Calculated properties

DFT (r2SCAN) gives CdCu₂O₄Sn in #149 ((101̄0) plane strained biaxially by +2%) a N(E) within ~0.4 eV of E_F of 0.150 states/eV per atom.
RPBE gives Hg₃Mn in #123 a N(E) within ~0.4 eV of E_F of 0.501 states/eV per atom and a maximum spin magnetic moment on a single atom of 3.938 μ_B.
DFT-PBE predicts that C₅Nb₂TaW₃ in #8 ((010) biaxial strain, ε_∥ = +2%, ε_⊥ = 0) has a N(E) within ~0.4 eV of E_F of 0.408 states/eV per atom.
DFT-PBE gives CoGe₂ in #64 ((001) plane strained biaxially by -0.5%) a N(E) within ~0.4 eV of E_F of 0.401 states/eV per atom.
PBE+D3(BJ) gives NbSSe in #187 (+3% strain along the [0001] axis, no transverse cell relaxation) (remark: doubtful) a N(E) within ~0.4 eV of E_F of 0.696 states/eV per atom.
DFT (LDA) gives HfS₈TaV₂ in #10 (remark: doubtful: the cells may be in different spin or electronic states, so their differences needn't come from the stated change) a N(E) within ~0.4 eV of E_F of 0.576 states/eV per atom.
DFT (r2SCAN) predicts that O₄TiV in #113 (uniaxially strained by -3% along [001]) has a N(E) within ~0.4 eV of E_F of 0.335 states/eV per atom, a spin polarization near E_F of 98.83 % and a maximum spin magnetic moment on a single atom of 0.776 μ_B.
vdW-DF-cx gives C14 Cr₂Ta a N(E) within ~0.4 eV of E_F of 0.936 states/eV per atom.
DFT-PBEsol predicts that N₆TiZr₅ in #12 (uniaxially strained by +1.5% along [001]) has a N(E) within ~0.4 eV of E_F of 0.361 states/eV per atom, a strain-induced change in total energy of 2.734 meV per atom and a uniaxial tensile stress (negative in compression) of 5.289 GPa.
PW91 gives Mo₂Se₈TaW in #25 (+3.38% shear, axes [100] and [001]) (remark: doubtful) a N(E) within ~0.4 eV of E_F of 0.277 states/eV per atom.
DFT-PBEsol gives Ag₃Al₇Co₄ in #156 a N(E) within ~0.4 eV of E_F of 0.655 states/eV per atom, a spin polarization near E_F of -33.79 % and a maximum spin magnetic moment on a single atom of 1.154 μ_B.
DFT-PBEsol predicts that Al₃N₂P in #156 has a N(E) within ~0.4 eV of E_F of 0.130 states/eV per atom.
DFT-PBE gives HfNbO₈TiZr in #82 ((001) plane strained biaxially by +3.6%) (remark: doubtful) a N(E) within ~0.4 eV of E_F of 0.338 states/eV per atom, a spin polarization near E_F of 31.20 % and a strain-induced change in total energy of 36.38 meV per atom.
PW91 predicts that Ta3CN2 in Pmm2 (-0.8% uniaxial strain along [100]) has a N(E) within ~0.4 eV of E_F of 0.235 states/eV per atom.
DFT (r2SCAN) gives ordered Ta₀.₅Nb₀.₅MoAl₆ in #47 (uniaxially strained by -3.6% along [100]) a N(E) within ~0.4 eV of E_F of 0.305 states/eV per atom, a strain-induced change in total energy of 10.04 meV per atom and a uniaxial tensile stress (negative in compression) of -5.862 GPa.
GFN1-xTB (tight binding) gives AsB₄N₃ in #38 (with the lattice vectors of B₄N₃P) a N(E) within ~0.4 eV of E_F of 0.106 states/eV per atom.